{"compound": "ScBiO2Te", "space_group": "I4mm", "system": "on the lattice of ScBiO2Se", "method": "PBE", "frequency of the lowest Γ-point optical mode (negative values denote imaginary frequencies) [cm⁻¹]": 78.92}
{"compound": "Y3ScMg4", "space_group": "Im-3m", "method": "PBE", "frequency of the lowest Γ-point optical mode (negative values denote imaginary frequencies) [cm⁻¹]": 54.92}
{"compound": "NbNiAl2", "space_group": "I-4m2", "system": "-1.5% equibiaxial strain in (001)", "method": "MACE-MPA-0 (machine-learned potential)", "frequency of the lowest Γ-point optical mode (negative values denote imaginary frequencies) [cm⁻¹]": 120.8}
{"compound": "SnSi3Ge4", "space_group": "I-42m", "system": "+1.2% shear, axes [001] and [110]", "method": "SevenNet-0 (machine-learned potential)", "frequency of the lowest Γ-point optical mode (negative values denote imaginary frequencies) [cm⁻¹]": 85.43}
{"compound": "Ti3PdSi4", "space_group": "Pm", "method": "MACE-MPA-0 (machine-learned potential)", "frequency of the lowest Γ-point optical mode (negative values denote imaginary frequencies) [cm⁻¹]": 75.89}
{"compound": "wurtzite CdSe", "space_group": "P63mc", "system": "+2% uniaxial strain along [0001], other dimensions held", "method": "PBE", "frequency of the lowest Γ-point optical mode (negative values denote imaginary frequencies) [cm⁻¹]": 36.44}
{"compound": "LaYAl2O6", "space_group": "I-42m", "method": "PBEsol", "frequency of the lowest Γ-point optical mode (negative values denote imaginary frequencies) [cm⁻¹]": -123.7}
{"compound": "TaNbN2", "space_group": "P3m1", "method": "MACE-MPA-0 (machine-learned potential)", "frequency of the lowest Γ-point optical mode (negative values denote imaginary frequencies) [cm⁻¹]": 94.01}
{"compound": "In2SeS", "space_group": "R3m", "system": "ε_[0001] = +0.75%, uniaxial", "method": "LDA", "frequency of the lowest Γ-point optical mode (negative values denote imaginary frequencies) [cm⁻¹]": 42.58}
{"compound": "TaNb3As2Bi2", "space_group": "Pmm2", "method": "PBEsol", "frequency of the lowest Γ-point optical mode (negative values denote imaginary frequencies) [cm⁻¹]": 45.58}
{"compound": "BaPd2Sb2", "space_group": "P4/mmm", "method": "r2SCAN", "frequency of the lowest Γ-point optical mode (negative values denote imaginary frequencies) [cm⁻¹]": 46.60}
{"compound": "rock-salt YSe", "space_group": "Fm-3m", "system": "+2.4% biaxial strain in the (001) plane, other dimensions held", "method": "MACE-MPA-0 (machine-learned potential)", "frequency of the lowest Γ-point optical mode (negative values denote imaginary frequencies) [cm⁻¹]": 145.0}